Compound  Symmetry  Case  Method  Result
Cd4ZnHgS3Te3  Cm, No. 8  -  PBE0  theoretical band gap 1.32 eV
MgIrGe (magnesium iridium germanide)  P4/nmm, No. 129  (100)-oriented surface, 12.2 Å slab  HSE03  work function 4.35 eV